{"formula": "TiPdCuIn", "sg": "F-43m", "case": "neutral Ti on the Cu site, 32-atom cell", "xc": "PBEsol", "density of states within about 0.4 eV of the Fermi level [states/eV per atom]": 0.567}